## WC [Immm, no. 71], Cl at the C position, under -1.5% of biaxial strain in the (110) plane, 1 in 16
GGA-PBEsol results
ΔE_sub: 2.90 eV

## ZnCdAl4O8 [Amm2, no. 38]
SevenNet-0 (machine-learned potential) results
highest Γ-point phonon frequency of the simulation cell: 701.1 cm⁻¹
mixing energy relative to ZnAl2O4 and CdAl2O4 in the Cmcm structure: 4.888 meV/atom

## TiNbRu2 [Fm-3m, no. 225], Mo at the Ti position, 25% Mo
GGA-PBEsol results
remark: doubtful
density of states within about 0.4 eV of the Fermi energy: 1.063 states/eV per atom

## PtNiGeSi, (010)-oriented film, about 12 Å thick, with Ir for the outermost Pt
WC results
work function Φ: 4.84 eV

## ThFe2CSi [Cmcm], neutral Th-on-Fe antisite, 30-atom cell, from the pure elements
SevenNet-l3i5 (machine-learned potential) results
formation energy E_f: 3.17 eV

## Ta3NbO10 [Amm2, no. 38], N at the O position (site 3 of 6), 1 in 20
DFT-LDA results
cell spin magnetic moment: 1 Bohr magnetons
highest spin moment of any atom: 0.606 Bohr magnetons

## Zn3SSeTe [P3m1, no. 156], (11-20) surface, 8.2 Å film
GGA-PBEsol results
theoretical energy band gap: 1.74 eV

## WMoN2 [P3m1, no. 156], (11-20) surface, 7.3 Å film
DFT-LDA results
density of states within about 0.2 eV of the Fermi energy: 0.473 states/eV per atom

## beta-Ge3N4, (0001) surface, 6.2 Å film
HSE06@PBE results
E_vac − E_VBM: 7.01 eV

## AlSc2N3 [I4/mmm, no. 139], (001) surface, 13.1 Å film
r²SCAN results
E_vac − E_VBM: 3.12 eV

## sinoite (Si2N2O), (010) surface, 11.0 Å film
GGA-PBEsol results
conduction band minimum below the vacuum level: 3.51 eV

## In4GaSb5 [Imm2, no. 44]
MACE-MPA-0 (machine-learned potential) results
lowest ω_opt(Γ) (< 0 if imaginary): 36.47 cm⁻¹